WGeSi (I4mm, #107), neutral H_i center, 27-atom cell, from the pure elements; DFT (PBEsol); defect formation enthalpy ΔHf 1.13 eV
wurtzite InAs (P6_3mc, #186), neutral Ar_i center, 36-atom cell, As-rich; r2SCAN meta-GGA; defect formation enthalpy ΔHf 2.43 eV